PbSO3 [No. 62] | DFT (LDA) (remark: doubtful: it includes the strain energy of another functional's geometry) | energy of formation -1.49 eV per atom [experimental value: formation enthalpy = -657 kJ/mol, or -1.36 eV/atom (298.15 K)]
SnCdO3, (0001)-oriented film, thickness: approx. 15 Å, indexing: ordered cell | PBE+D3 | ionization potential 6.25 eV